1. gas-phase reaction Zr(OH)(OMe)3 → Zr(OMe)3 + OH: PBE0-D3(BJ) Zr-O bond length to the leaving ligand in the reactant 1.933 Å, cumulative Wiberg-Mayer bond order of the leaving ligand to the remaining fragment 0.95, relaxed force constant of the bond that breaks 285 N/m, QTAIM charge of the leaving ligand in the reactant -0.69 e, electronic bond dissociation energy without fragment relaxation 541 kJ mol⁻¹